Calculated properties

With HSE06, we obtain for an As dangling bond (backed by one Al, one Ga and one In) with added S near the interface of Al2O3 on As-terminated In0.5Ga0.5As(001) (0.8 Å into the In0.5Ga0.5As from interface 2, the lower As-terminated (001) face of In0.5Ga0.5As against Al2O3) (remark: one site in one model; the carrier is trapped on other atoms nearby; the site was built around H, so may be tight; a lower structure may be missing; the passivant also bonds to other atoms; not checked against measurements) a binding energy (positive if bound) relative to a free S atom (charge 0 before and after) of 3.43 eV.

With HISS, we obtain for V_O–S complex near the a-Al2O3/a-InGaZnO4 interface (0.4 Å into the amorphous Al2O3 from interface 2) (remark: one site in one model; includes a wider rearrangement of the stack; a lower state of another sort isn't counted; an unsure charge correction; a lower structure may be missing; the defect moves or rebonds away from this site; its depth differs with its charge; not checked against measurements) a binding energy (positive if bound) relative to a free S atom (charge +2 before and after) of 2.78 eV, a binding energy (positive if bound) relative to a free S atom (Fermi level at the VBM of amorphous InGaZnO4) of 11.04 eV and a binding energy (positive if bound) relative to a free S atom (Fermi level at mid-gap of amorphous InGaZnO4) of 3.94 eV.